orthorhombic CaLaAgSi3 in Fmmm, Sb substituting for Si (SbSi) (site 1 of 2), 1 in 12
functional: BEEF-vdW
density of states within about 0.4 eV of the Fermi level: 0.399 states/eV per atom

cubic PtPdAuBi in F-43m, neutral vacant Bi site (VBi), 32-atom cell
functional: HSE06
remark: doubtful
density of states within about 0.4 eV of the Fermi level: 0.334 states/eV per atom

rhombohedral nickel carbide (Ni3C) in R-3c, Si substituting for C (SiC), 1 in 8
functional: r2SCAN+rVV10
density of states within about 0.4 eV of the Fermi level: 0.566 states/eV per atom

TiNiAl5 in Cm
functional: r2SCAN
density of states within about 0.4 eV of the Fermi level: 0.568 states/eV per atom

Y5CN4 in R-3m, neutral C interstitial, 30-atom cell
functional: PBEsol
density of states within about 0.4 eV of the Fermi level: 0.117 states/eV per atom

NbTi3O8 in Immm
functional: r2SCAN
density of states within about 0.4 eV of the Fermi level: 0.493 states/eV per atom

Si3C4 in Imm2, Ga substituting for Si (site 6 of 6), 16.7% Ga
functional: BEEF-vdW
density of states within about 0.4 eV of the Fermi level: 0.123 states/eV per atom

orthorhombic AuCu4 in Immm, neutral vacant Cu site (VCu) (next to 1 Au and 11 Cu), 35-atom cell
functional: r2SCAN
density of states within about 0.4 eV of the Fermi level: 0.287 states/eV per atom

orthorhombic AuIn3SnSb in Pmm2
functional: HISS
density of states within about 0.4 eV of the Fermi level: 0.418 states/eV per atom

AlB2-type ScB2 in P6/mmm, Ga substituting for Sc, 5.56% Ga
functional: r2SCAN
density of states within about 0.4 eV of the Fermi level: 0.260 states/eV per atom

hexagonal TaNb7N8 in P-6m2
functional: r2SCAN
density of states within about 0.4 eV of the Fermi level: 0.184 states/eV per atom
energy of mixing from NbN and TaN in the P63/mmc structure: -1.877 meV/atom

Au6Sn2Bi in C2/c, Mn substituting for Bi, 1 in 4
functional: r2SCAN+rVV10
density of states within about 0.4 eV of the Fermi level: 0.357 states/eV per atom
spin polarisation near the Fermi level: -0.94 %
net spin moment of the cell: 4.392 μB
largest spin moment on one atom: 4.426 μB

Ag2CuSnS4 in I-4
functional: LDA
density of states within about 0.4 eV of the Fermi level: 0.556 states/eV per atom

BaLaRu2Ge2 in P4mm, neutral Ru-on-Ge antisite (site 1 of 2), 24-atom cell
functional: r2SCAN
remark: doubtful: the average over energy may be far from the value at the Fermi level itself, and can even change the other way
density of states within about 0.4 eV of the Fermi level: 0.671 states/eV per atom

cubic HfFeCoGa in F-43m
functional: PBEsol
density of states within about 0.4 eV of the Fermi level: 0.471 states/eV per atom

rhombohedral Ca2YAl9 in R-3m
functional: HISS
remark: doubtful
density of states within about 0.4 eV of the Fermi level: 0.319 states/eV per atom